DFT results

We ran r2SCAN+SOC on Li on the Zn site (next to 1 Ge and 4 Zn) in Ge3 Sr2 Zn5 [Cmm2, No. 35] (sublattice concentration 1/15) and found that its DOS within ~0.4 eV of EF is 0.242 states/eV per atom. We ran HSE06 on Cd5 S3 Te2(11-20) surface [R3m, No. 160] (4.3 Å thick layer) and found that its mean nearest-neighbor separation is 2.551 Å, its extent of the slab's atomic coordinates along the surface normal is 3.165 Å and its shortest interatomic distance d_min is 2.456 Å.